Computed values

sodium niobium oxide NaNbO3 (R3c), nitrogen substituting for oxygen, 8.33% N by GGA-PBEsol → net spin moment of the cell 1 μB, largest spin moment on one atom 0.510 μB
zinc-blende BN, zinc substituting for boron, 6.25% Zn by PBE+D3 (remark: doubtful: the moment doesn't fit the electron count, so bands are partly filled on this k-mesh) → net spin moment of the cell 0.552 μB, largest spin moment on one atom 0.066 μB